We ran r²SCAN on a neutral molybdenum vacancy (site 1 of 3) in tetragonal NbMo11Al4 (I-42m, No. 121) (32 atoms per supercell) and found that its density of electronic states g(E) within roughly 0.4 eV on either side of the Fermi level is 0.542 states/eV per atom.